Calculated properties

* the reaction Co(acac)3* → Co(acac)2* + acac* on Si-terminated CoSi2(111) precovered with 16.1 Si per nm², 1.49 nm² cell, acac: acetylacetonate: rev-vdW-DF2 (remark: the barrier may be far too high, as the path may not begin at the reactant's lowest pose; DFT didn't follow the whole path) Co-O distance in the transition state (breaking bond) 1.92 Å, magnitude of the transition state's imaginary frequency (rigid slab) 82 cm-1, net Bader charge on the adsorbate in the transition state -0.16 e, zero-point correction to the forward barrier 0.03 eV